Calculated properties

NpCa$_{2}$O$_{5}$ (space group C2/c) / r2SCAN / net magnetic moment: 0.12 μB per atom